Simulation summary

r²SCAN+rVV10 predicts that the (120) surface of α-PbO2 [Pbcn] has a surface energy of 1.2 J/m².
r2SCAN meta-GGA gives H3P5O9 (001) [P-1] (another cut) (remark: perhaps lowered by a distortion) a surface energy of 0.2 J/m².
r2SCAN meta-GGA gives Cu2La2SrO7 (001) [I4mm] (remark: may be polar) a surface energy of 1.0 J/m².
r2SCAN meta-GGA gives Al2O3 (10-12) [P63/mmc] a surface energy of 1.6 J/m². Measurements on Al2O3 (phase not stated) find a mean surface energy of 0.905 J/m² (face).
r²SCAN+rVV10 predicts that TaAl2Se4 (0001) [P-3m1] (remark: perhaps lowered by a distortion) has a surface energy of 0.1 J/m².
r2SCAN meta-GGA gives In3GeO6 (011) [Cmc21] a surface energy of 0.5 J/m².
r2SCAN meta-GGA gives Co5Ti (001) [P4/mmm] a surface energy of 2.4 J/m².
r²SCAN+U gives the (100) surface of Cu3Mn2Ta2O12 [Pn-3] a surface energy of 1.3 J/m².
r²SCAN+D4 predicts that the (0001) surface of ScAlTe3Cl [P-3m1] has a surface energy of 0.1 J/m².
r2SCAN meta-GGA gives Ti2ZrO6 (01-1) [P1] a surface energy of 1.2 J/m².
r2SCAN meta-GGA predicts that NiCo2W2TaB3 (010) [P21/c] (no spin) has a surface energy of 3.7 J/m².
r²SCAN+rVV10 gives Zr4Tl2Te5 (0001) [R3m] a surface energy of 0.3 J/m².
r2SCAN meta-GGA gives the (110) surface of Ta2ReFeAl2 [Cmcm] a surface energy of 2.3 J/m².
r2SCAN meta-GGA gives Ir5B2P (100) [I4/mcm] (remark: perhaps lowered by a distortion) a surface energy of 1.3 J/m².
r2SCAN meta-GGA predicts that Al2Ni3Si3 (11-20) [R3m] (no spin) has a surface energy of 1.5 J/m².
r2SCAN meta-GGA predicts that the (110) surface of NaLaTi2O6 [Pmn21] has a surface energy of 1.2 J/m².